Task: estimate the GGA-PBE result for CoIr [P4/mmm] (remark: doubtful: the cell and its end members may not have kept one structure).
Answer: ΔE<sub>mix</sub> vs. Fm-3m Ir and Fm-3m Co 22.41 meV atom⁻¹